First-principles data

(001) silicon with a nitrided SiO2 dielectric, O atom (bonded to 2 Si at 1.60 to 1.68 Å with an angle of 154°; 2.5 Å from the defect's centre; 0.3 Å into the amorphous SiO2 from the interface) at a regular Si-Si bond with added F (charge -1; 1.2 Å into the Si from the interface) in a stack / r²SCAN ΔSCF on HSE06 geometries (remark: atoms' shifts narrowly missed their lab check; one small model of the interface; atoms move off their sites) / core-level O 1s binding-energy shift (relative to the mean line inside the amorphous SiO2 without the defect): -1.55 eV
indium zinc oxide (amorphous, 1 In per 2 Zn), O atom (of a hydroxyl; neighbours Zn at 1.98 Å (which has 4 O), Zn at 2.10 Å (5 O), Zn at 2.14 Å (5 O); H at 0.986 Å; 0.99 Å from the defect) at interstitial H (charge -1; as a hydroxyl; nearest metals Zn at 2.3 Å, Zn at 2.6 Å, Zn at 2.6 Å, Zn at 2.6 Å and Zn at 2.7 Å) / HSE06 ΔSCF on r²SCAN geometries (remark: a learned potential made the glass; it may ionize in a larger cell; metals trap two of the electrons, and in HSE06 such forms are almost never as stable as charge +1; without the cell's charged background, about 0.2 eV higher per unit of positive charge) / core-level O 1s binding-energy shift (relative to its element's mean in the defect-free film): 1.35 eV
low-density amorphous InGaZnO4 (5.53 g/cm³), O atom (of a hydroxyl; neighbours Zn at 2.12 Å (which has 4 O), In at 2.17 Å (5 O), In at 2.21 Å (6 O); H at 0.986 Å; 0.99 Å from the defect) at interstitial H (charge +1; as a hydroxyl; nearest metals In at 2.5 Å, Zn at 2.6 Å, In at 2.6 Å, Zn at 2.7 Å and Ga at 2.9 Å) / r²SCAN ΔSCF (remark: a learned potential made the glass; includes a lasting rearrangement of the glass; without the cell's charged background, about 0.2 eV higher per unit of positive charge) / core-level O 1s binding-energy shift (relative to its element's mean in the defect-free film): 1.43 eV
clean α-Al2O3(0001) surface, O atom (in C2H3O2; bonded to C; accepting an H bond from O) of reacted acetic acid (split into C2H3O2 (on Al) and H (on O)), coverage 0.73 per nm² / r²SCAN ΔSCF on r²SCAN+rVV10 geometries (remark: not checked against measurements; other products may be lower) / core-level O 1s binding-energy shift (relative to O bonded to C in gaseous AcOH): -1.09 eV / initial-state part of the O 1s shift (relative to O bonded to C in gaseous AcOH): 0.23 eV / final-state (screening) part of the O 1s shift (relative to O bonded to C in gaseous AcOH): -1.32 eV
hydroxylated m-ZrO2(-111) slab with 4.5 bridge-bonded OH per nm² of surface, O atom (in CH3O3S; bonded to S; accepting an H bond from O) of reacted MeSO3H (split into CH3O3S (on Zr) and H (on O)), coverage 0.75 per nm² / HSE06 ΔSCF on r²SCAN+rVV10 geometries (remark: not checked against measurements; other products may be lower) / core-level O 1s binding-energy shift (relative to O bonded to S in gaseous MeSO3H): -1.39 eV
H/Si0.5Ge0.5(100)-(2×1) with two H per dimer, one on each atom, O atom (in C4H9O; bonded to C, and to Si of the surface) of reacted butanal (turned into C4H9O (with H from the slab, on Si)), coverage 0.82 per nm² / PBEsol ΔSCF on r²SCAN+rVV10 geometries (remark: not checked against measurements; one random arrangement of the alloy; other products may be lower) / core-level O 1s binding-energy shift (relative to O bonded to C in gaseous butanal): -2.02 eV
am-Ga2O3, O atom (neighbours Ga at 1.78 Å (which has 4 O), Ga at 1.81 Å (4 O); 3.04 Å from the defect) at an O vacancy holding one H (charge -1; as H on metal; the missing O was bonded to 3 Ga; nearest metals Ga at 1.1 Å, Ga at 1.6 Å, Ga at 2.5 Å, Ga at 3.1 Å and Ga at 3.4 Å) / r²SCAN ΔSCF (remark: not checked against measurements; a learned potential made the glass; metals trap two of the electrons, and in HSE06 such forms are almost never as stable as charge +1; without the cell's charged background, about 0.2 eV higher per unit of positive charge) / core-level O 1s binding-energy shift (relative to its element's mean in the defect-free film): -0.88 eV
a-HfO2-coated a-InGaZn4O7, O atom (bonded to 3 Zn at 1.90 to 2.03 Å and 1 Hf at 2.42 Å; 2.6 Å from the defect's centre; 1.2 Å into the amorphous InGaZn4O7 from the interface) at an O vacancy with added NH (charge 0; 1.2 Å into the amorphous InGaZn4O7 from the interface) in a stack / PBEsol ΔSCF on HSE06 geometries (remark: atoms' shifts narrowly missed their lab check; one small model of the interface) / core-level O 1s binding-energy shift (relative to the mean line inside the amorphous InGaZn4O7 without the defect): -0.04 eV / initial-state part of the O 1s shift (relative to the mean line inside the amorphous InGaZn4O7 without the defect): -0.07 eV / final-state (screening) part of the O 1s shift (relative to the mean line inside the amorphous InGaZn4O7 without the defect): 0.03 eV
amorphous SiO2 with 4.1 Si-CH3 per nm², O atom (bonded to C and Hf; one of 3 alike) of intact adsorbed Hf(OMe)4, coverage 0.69 per nm² / r²SCAN ΔSCF on r²SCAN+rVV10 geometries (remark: not checked against measurements; one small patch, and a learned potential made the glass) / core-level O 1s binding-energy shift (relative to O bonded to C and Hf in gaseous Hf(OMe)4): -0.40 eV / initial-state part of the O 1s shift (relative to O bonded to C and Hf in gaseous Hf(OMe)4): 0.48 eV / final-state (screening) part of the O 1s shift (relative to O bonded to C and Hf in gaseous Hf(OMe)4): -0.88 eV
SiO2 on unstrained Si0.5Ge0.5(001), O atom (bonded to 2 Si at 1.62 to 1.63 Å with an angle of 137°; 5.7 Å into the amorphous SiO2 from the interface) in a stack / HSE06 ΔSCF (remark: atoms' shifts narrowly missed their lab check; one small model of the interface; the alloy is an ordered stand-in) / core-level O 1s binding-energy shift (relative to the mean line inside the amorphous SiO2): -0.01 eV
(001)Si/Si4O5N2 structure, O atom (bonded to 3 Si at 1.74 to 1.80 Å; 0.1 Å from the defect's centre; 3.0 Å into the amorphous Si4O5N2 from the interface) at an N vacancy (charge +1; 3.0 Å into the amorphous Si4O5N2 from the interface) in a stack / r²SCAN ΔSCF on HSE06 geometries (remark: atoms' shifts narrowly missed their lab check; one small model of the interface; atoms move off their sites) / core-level O 1s binding-energy shift (relative to the same atom without the defect): 3.05 eV
SiO2 on Si0.75Ge0.25(001) biaxially strained to the Si lattice constant, O atom (bonded to 2 Si at 1.61 to 1.67 Å with an angle of 130°; 3.5 Å from the defect's centre; 1.3 Å into the amorphous SiO2 from the interface) at an O vacancy with added F (charge 0; spin moment 1 μB; 3.8 Å into the amorphous SiO2 from the interface) in a stack / r²SCAN ΔSCF on HSE06 geometries (remark: atoms' shifts narrowly missed their lab check; one small model of the interface; the alloy is an ordered stand-in; the mean of any spin-split line) / core-level O 1s binding-energy shift (relative to the mean line inside the amorphous SiO2 without the defect): -1.10 eV
amorphous Al2O3 film on SnO(001), O atom (bonded to 4 Al at 1.81 to 2.03 Å; 3.6 Å into the amorphous Al2O3 from the interface) in a stack / r²SCAN ΔSCF on HSE06+D3(BJ) geometries (remark: atoms' shifts narrowly missed their lab check; one small model of the interface; includes this model's interface dipole) / core-level O 1s binding-energy shift (relative to the mean line inside the SnO): 2.28 eV
Si(100)-(2×1), with one NH2 and one H on each dimer, and every NH2 on the same side of the row, O atom (in C5H8O2; bonded to C, and to Si of the surface; accepting an H bond from O) of reacted acetylacetone (enol) (inserted into a surface Si-Si bond), coverage 0.85 per nm² / PBEsol ΔSCF on r²SCAN+rVV10 geometries (remark: not checked against measurements; other products may be lower) / core-level O 1s binding-energy shift (relative to O bonded to C in gaseous Hacac): -1.35 eV
In-Ga-Zn oxide (amorphous, 1:2:1 metal atomic ratio), O atom (neighbours Zn at 1.98 Å (which has 5 O), Ga at 2.01 Å (5 O), In at 2.18 Å (5 O), In at 2.25 Å (5 O); 2.79 Å from the defect) at an O vacancy (charge +2; the missing O was bonded to 3 In; nearest metals In at 2.3 Å, In at 2.5 Å, In at 2.7 Å, Ga at 3.3 Å and Ga at 3.9 Å) / HSE06 ΔSCF on r²SCAN geometries (remark: not checked against measurements; a learned potential made the glass; without the cell's charged background, about 0.2 eV higher per unit of positive charge) / core-level O 1s binding-energy shift (relative to its element's mean in the defect-free film): 0.26 eV
hexagonal La2O3, complex formed by a Si-for-La substitution and the La vacancy, charge -2, atom: O with 3 La at 2.28 to 2.31 Å, 2.5 Å from the defect / PBEsol ΔSCF on r²SCAN geometries (remark: such values missed their lab check) / core-level O 1s binding-energy shift (relative to the same site in the perfect crystal): -0.60 eV / core-level O 1s binding-energy shift (relative to the mean over O's sites in the perfect crystal): -0.47 eV
monoclinic HfO2 (space group P21/c, No. 14), Na-for-Hf substitution, charge -3, atom: O with 2 Hf at 1.94 to 2.02 Å and 1 Na at 2.21 Å, 2.2 Å from the defect / HSE06 ΔSCF on r²SCAN geometries (remark: such values missed their lab check) / core-level O 1s binding-energy shift (relative to the same site in the perfect crystal): -1.49 eV / core-level O 1s binding-energy shift (relative to the mean over O's sites in the perfect crystal): -1.75 eV
hafnon (HfSiO4), Hf vacancy, charge 0, atom: O with 1 O at 1.49 Å and 1 Si at 1.70 Å, 1.9 Å from the defect / r²SCAN ΔSCF (remark: such values missed their lab check; less sure, as charge may have moved towards the hole) / core-level O 1s binding-energy shift (relative to the perfect crystal): 1.81 eV / final-state (screening) part of the O 1s shift (relative to the perfect crystal): -0.20 eV
a-SiO2-coated a-InGaZnO4, O atom (bonded to 2 Ga at 1.84 Å and 1 In at 2.34 Å; 1.7 Å from the defect's centre; 3.9 Å into the amorphous InGaZnO4 from the interface) at a Ga vacancy with added H (charge -2; 2.9 Å into the amorphous InGaZnO4 from the interface) in a stack / PBEsol ΔSCF on HSE06 geometries (remark: atoms' shifts narrowly missed their lab check; one small model of the interface; includes a wider rearrangement of the stack) / core-level O 1s binding-energy shift (relative to the same atom without the defect): -1.08 eV / initial-state part of the O 1s shift (relative to the same atom without the defect): -0.96 eV / final-state (screening) part of the O 1s shift (relative to the same atom without the defect): -0.12 eV
bare NiAl(110), O atom (bonded to C, and to 2 Al of the surface) of intact adsorbed HCHO, coverage 1.08 per nm² / r²SCAN ΔSCF on r²SCAN+rVV10 geometries (remark: not checked against measurements) / core-level O 1s binding-energy shift (relative to O bonded to C in gaseous HCHO, after adding the adsorbate-free surface's work function): -3.43 eV / initial-state part of the O 1s shift (relative to O bonded to C in gaseous HCHO, after adding the adsorbate-free surface's work function): 0.89 eV / final-state (screening) part of the O 1s shift (relative to O bonded to C in gaseous HCHO, after adding the adsorbate-free surface's work function): -4.32 eV
a-Al2O3-coated a-InGaZnO4, O atom (bonded to 1 H at 0.98 Å, 1 Al at 1.94 Å and 1 Ga at 1.94 Å; bonded to the added H; 0.9 Å into the amorphous InGaZnO4 from the interface) at a Ga vacancy with added 2 H (charge -1; 2.0 Å into the amorphous InGaZnO4 from the interface) in a stack / r²SCAN ΔSCF on HSE06 geometries (remark: atoms' shifts narrowly missed their lab check; one small model of the interface; includes a wider rearrangement of the stack; a lower structure may be missing) / core-level O 1s binding-energy shift (relative to the mean line inside the amorphous InGaZnO4 without the defect): 0.73 eV
In-Ga-Zn oxide (amorphous, 1:1:2 metal atomic ratio), O atom (of those within 4 Å) whose 1s level changes most at an O vacancy holding two H (charge 0) / HSE06 ΔSCF on r²SCAN geometries (remark: not checked against measurements; a learned potential made the glass; some sites include a lasting rearrangement of the glass) / core-level O 1s binding-energy shift (relative to its element's mean in the defect-free film, mean over 5 sites): -0.11 eV / core-level O 1s binding-energy shift (relative to its element's mean in the defect-free film, lowest of 5 sites): -0.85 eV / core-level O 1s binding-energy shift (relative to its element's mean in the defect-free film, highest of 5 sites): 0.35 eV / scatter (1σ) of the core-level O 1s binding-energy shift (over 5 sites): 0.51 eV
Si2N2O (space group Cmc21), O on N's site, charge -1, atom: O with 2 Si at 1.59 to 1.70 Å, part of the defect / PBEsol ΔSCF on r²SCAN geometries (remark: such values missed their lab check) / core-level O 1s binding-energy shift (relative to the perfect crystal): -1.77 eV
indium gallium oxide (amorphous, 1 In per 5 Ga), O atom (neighbours Ga at 1.84 Å (which has 4 O), Ga at 1.90 Å (5 O), Ga at 1.98 Å (6 O)), defect-free, quenched sample 1 / LAK ΔSCF on r²SCAN geometries (remark: not checked against measurements; a learned potential made the glass) / core-level O 1s binding-energy shift (relative to its element's mean in the defect-free film): -0.23 eV